DFT results

Formula  Symmetry  Theory  Rms displacement along one axis at 0 K (W) [Å]  Rms displacement along one axis at 0 K (Al) [Å]
W-Al compound WAl12  Im-3  DFT-r2SCAN  0.027  0.054